At the r²SCAN level, monoclinic La2AlInO6 [#14] (remark: without LO-TO splitting) shows a highest Γ-point phonon frequency of 685 cm-1.
At the GGA-PBEsol level, ScMn2Si2 [I4/mmm] (on the lattice of DyMn2Si2) (remark: without LO-TO splitting) shows a highest Γ-point phonon frequency of 431 cm-1.
At the GGA-PBEsol level, Cs2LiBiCl6 [Fm-3m] (remark: without LO-TO splitting) shows a highest Γ-point phonon frequency of 273 cm-1.
At the PET-OMAD-S (machine-learned potential) level, In2GaSb3 [I-4m2] (remark: without LO-TO splitting) shows a highest Γ-point phonon frequency of 198 cm-1.